We ran r2SCAN on HSE06 geometries on La(Hf)-Liᵢ in monoclinic hafnium oxide in #14 (charge +2, spin 1, about C1 symmetry, nucleus: Hf with 7 O at 2.01 to 2.38 Å and 1 Li at 2.78 Å, 3.96 Å from the atom with the most spin) and found that its atomic spin population (Voronoi partitioning) is -0.013 electrons.